DFT results

Crystal  Space group  System  Theory  Result
ScTiMn$_{2}$Cu$_{8}$Ga$_{4}$  I4/mmm  -  r²SCAN  crystal density 7.626 g/cm^3; mean nearest-neighbor separation 2.568 angstrom; a 6.018 angstrom; cell length c 11.90 angstrom; average of the 14 shortest interatomic distances from the Sc site 2.807 angstrom
BaAuGa$_{2}$  Cmcm  -  r²SCAN  bulk elastic modulus 53 GPa
As$_{3}$Cl$_{14}$Br  I4/m  -  HSE  computed VBM–CBM gap 1.67 eV
butter of arsenic (AsCl$_{3}$)  R$\bar{3}$  under an applied pressure of 3 GPa  rev-vdW-DF2  V/N 23.3 Å³ per atom